{"formula": "Ga2AuRhSr(110)", "sg": "P4/nmm", "case": "8.7 Å slab", "xc": "HSE06", "remark": "doubtful", "density of states within about 0.2 eV of the Fermi level [states/eV per atom]": 0.314}
{"formula": "Sn4CdSe5", "sg": "I4/mmm", "xc": "SCAN+rVV10", "density of states within about 0.2 eV of the Fermi level [states/eV per atom]": 0.033}
{"formula": "AuPdZr4(110)", "sg": "P4/mmm", "case": "4.7 Å slab", "xc": "HSE06", "density of states within about 0.2 eV of the Fermi level [states/eV per atom]": 0.874}
{"formula": "ZnTi2N(001)", "sg": "Cmcm", "case": "6.2 Å slab", "xc": "LDA", "density of states within about 0.2 eV of the Fermi level [states/eV per atom]": 0.725}
{"formula": "MoNi4", "sg": "I4/m", "case": "(101) surface, 11.9 Å film", "xc": "AM05", "density of states within about 0.2 eV of the Fermi level [states/eV per atom]": 1.028}
{"formula": "ScGeSe3", "sg": "Cmc2_1", "case": "two-dimensional structure, 1-layer", "xc": "r²SCAN+rVV10", "density of states within about 0.2 eV of the Fermi level [states/eV per atom]": 0.232}
{"formula": "La2SrP(11-20)", "sg": "R3m", "case": "6.1 Å slab", "xc": "PBEsol", "density of states within about 0.2 eV of the Fermi level [states/eV per atom]": 1.476}
{"formula": "ZnSr2Ba(110)", "sg": "P4mm", "case": "11.4 Å slab", "xc": "r2SCAN", "remark": "doubtful", "density of states within about 0.2 eV of the Fermi level [states/eV per atom]": 1.233}
{"formula": "Pd2NiTe4", "sg": "C2/m", "case": "(001) surface, 11.6 Å film", "xc": "PBEsol", "density of states within about 0.2 eV of the Fermi level [states/eV per atom]": 0.647}
{"formula": "Ir5Ta(010)", "sg": "Cmmm", "case": "5.8 Å slab", "xc": "LDA", "density of states within about 0.2 eV of the Fermi level [states/eV per atom]": 0.915}
{"formula": "CuAgLa2(110)", "sg": "P4/mmm", "case": "10.5 Å slab", "xc": "r²SCAN+SOC", "remark": "doubtful", "density of states within about 0.2 eV of the Fermi level [states/eV per atom]": 0.977}
{"formula": "Y3CoAl3Sn2", "sg": "P-62m", "xc": "HSE06", "density of states within about 0.2 eV of the Fermi level [states/eV per atom]": 0.216}
{"formula": "PtTa(101)", "sg": "P4/mmm", "case": "13.8 Å slab", "xc": "LDA", "density of states within about 0.2 eV of the Fermi level [states/eV per atom]": 0.690}
{"formula": "CuP4(010)", "sg": "P2_1/c", "case": "4.8 Å slab", "xc": "WC", "density of states within about 0.2 eV of the Fermi level [states/eV per atom]": 0.425}
{"formula": "NiCaSi2", "case": "(11-20) slab, thickness ≈ 8 Å, indices referred to the ordered cell, Sr substituted for the outermost Ca", "xc": "PBEsol", "density of states within about 0.2 eV of the Fermi level [states/eV per atom]": 0.432}
{"formula": "Al6Ni3Co2Ru(100)", "sg": "P2/m", "case": "12.1 Å slab", "xc": "PBEsol", "density of states within about 0.2 eV of the Fermi level [states/eV per atom]": 0.524, "spin polarisation near the Fermi level [%]": 0.92, "largest spin moment on one atom [μB]": 0.127}
{"formula": "CoAuSn4", "sg": "P4/mmm", "case": "(101) surface, 7.4 Å film", "xc": "PBEsol", "density of states within about 0.2 eV of the Fermi level [states/eV per atom]": 0.538}
{"formula": "W3Nb4", "case": "(0001) slab, t_film ≈ 13 Å, surface ∥ parent {111}_cubic, outermost W → Mo", "xc": "PBEsol", "remark": "doubtful", "density of states within about 0.2 eV of the Fermi level [states/eV per atom]": 0.805}
{"formula": "ScNi2B2C (scandium nickel borocarbide)", "case": "(100) slab, thickness ≈ 8 Å, indices referred to the ordered cell", "xc": "HSE06", "density of states within about 0.2 eV of the Fermi level [states/eV per atom]": 0.455}
{"formula": "AgZrHf(110)", "sg": "I4mm", "case": "9.0 Å slab", "xc": "rev-vdW-DF2", "density of states within about 0.2 eV of the Fermi level [states/eV per atom]": 1.200}
{"formula": "CoMoNbTi(010)", "sg": "Imm2", "case": "8.5 Å slab", "xc": "HSE06", "density of states within about 0.2 eV of the Fermi level [states/eV per atom]": 0.769}
{"formula": "CaPd2GaGe", "sg": "P4/nmm", "case": "(100) surface, 6.2 Å film", "xc": "r2SCAN", "density of states within about 0.2 eV of the Fermi level [states/eV per atom]": 0.651}
{"formula": "Ga3Co2V(110)", "sg": "P4/mmm", "case": "7.9 Å slab", "xc": "r2SCAN", "density of states within about 0.2 eV of the Fermi level [states/eV per atom]": 0.771}
{"formula": "ErNiAl", "sg": "P-62m", "xc": "TASK", "density of states within about 0.2 eV of the Fermi level [states/eV per atom]": 0.981, "spin polarisation near the Fermi level [%]": -29.68, "largest spin moment on one atom [μB]": 2.817}
{"formula": "Fe7Co2", "sg": "P-3m1", "xc": "PBEsol", "remark": "doubtful", "density of states within about 0.2 eV of the Fermi level [states/eV per atom]": 0.651, "spin polarisation near the Fermi level [%]": 17.00}
{"formula": "Nb3V3Pt2", "sg": "R32", "case": "(10-10) surface, 6.1 Å film", "xc": "r2SCAN", "density of states within about 0.2 eV of the Fermi level [states/eV per atom]": 1.172}
{"formula": "Ti4RhCo", "sg": "P4/mmm", "xc": "HISS", "density of states within about 0.2 eV of the Fermi level [states/eV per atom]": 0.439, "spin polarisation near the Fermi level [%]": 14.75, "largest spin moment on one atom [μB]": 1.667}
{"formula": "HgSn2S3(001)", "sg": "I4/mmm", "case": "17.7 Å slab", "xc": "r2SCAN", "density of states within about 0.2 eV of the Fermi level [states/eV per atom]": 0.110}
{"formula": "V3HfC4", "sg": "R-3m", "xc": "PBEsol", "density of states within about 0.2 eV of the Fermi level [states/eV per atom]": 0.475, "shear modulus (Hill average) [GPa]": 206.7, "Young's modulus (Hill average) [GPa]": 504.6, "elastic constant C11 [GPa]": 559.7, "elastic constant C12 [GPa]": 148.6, "elastic constant C13 [GPa]": 189.4}
{"formula": "GaPtTi(11-20)", "sg": "P6_3/mmc", "case": "8.7 Å slab", "xc": "HSEsol", "density of states within about 0.2 eV of the Fermi level [states/eV per atom]": 0.428}
{"formula": "TiCo2Si", "sg": "Fm-3m", "xc": "LDA", "density of states within about 0.2 eV of the Fermi level [states/eV per atom]": 0.875, "mean Fermi velocity [10⁵ m/s]": 1.910, "spin polarisation near the Fermi level [%]": -10.33, "largest spin moment on one atom [μB]": 0.747}
{"formula": "K2BF6", "sg": "Cm", "xc": "HSE06", "density of states within about 0.2 eV of the Fermi level [states/eV per atom]": 0.298}